The reaction Si-O + H2 → Si-H + H-O of one molecule with one Si-O bond in SiO2 in non-crystalline form (scission of a representative 1.62 Å bond, with 4 O around the attacked silicon and 2 Si subtending 139° at the leaving oxygen) was studied in PBE0-D3(BJ) on r2SCAN+rVV10 geometries (remark: barely checked against measurements; a learned potential made the glass; probably about 0.2 eV too low, to judge by coupled cluster on molecules; the highest of 2 saddles), where its barrier height ΔE‡ relative to the infinitely separated molecule and glass equals 2.69 eV and its activation energy relative to the molecule's lowest-energy state next to the bond equals 2.75 eV.